DFT results

## orthorhombic ordered InP0.75As0.25 (Amm2), +1% [001] uniaxial strain
PBEsol results
theoretical band gap: 0.23 eV

## monoclinic trisilver phosphate (C2/c), -1% (010) biaxial strain
PBE results
theoretical band gap: 0.44 eV

## 4H-zinc monosulfide, +0.75% (0001) biaxial strain
r²SCANh results
theoretical band gap: 3.48 eV
observed: unstrained ZnS (4H, P63mc): band gap = 3.85 eV

## monoclinic Tl2N2O3S3 (Pm)
PBEsol results
density: 4.925 g/cm³
mean distance to the nearest neighbour: 1.705 Å
lattice constant a: 5.462 Å
lattice constant b: 5.736 Å
lattice constant c: 6.276 Å
β of the conventional cell: 94.92 °

## rhombohedral GeSnPCl (R3m)
revTPSS results
density of states within about 0.2 eV of the Fermi level: 0.100 states/eV per atom

## trigonal WMoSe3Te (P3m1), -2.4% [0001] uniaxial strain
HSE06 results
theoretical smallest direct gap: 1.812 eV

## monoclinic LaCu2InO4 (C2/m)
HSE03 results
theoretical smallest direct gap: 2.183 eV

## Nb4CN3 (P-6m2)
r2SCAN results
density of states within about 0.4 eV of the Fermi level: 0.399 states/eV per atom